First-principles data

Q: What does HSE06//r2SCAN+rVV10 give for Si(110):H (one H per top Si atom) after 4.8 nm⁻² of the H is displaced by Cl (surface unit cell of 1.25 nm²) (remark: r2SCAN+rVV10 missed its lab check on level shifts)?
A: The highest occupied energy level in the top half of the slab with respect to vacuum is -5.91 eV and the CBM of the slab's upper half vs. vacuum is -4.28 eV.

Task: estimate the r2SCAN+rVV10 result for rearranged amorphous SiO<sub>2</sub> with free OH groups after adsorption of 5.5 HF/nm² (surface unit cell of 1.45 nm²) (remark: a rebuilt layer, which a real surface needn't reach; one patch of a glass that a learned potential made).
Answer: highest occupied energy level in the top half of the slab with respect to vacuum -8.47 eV and CBM of the slab's upper half vs. vacuum -2.08 eV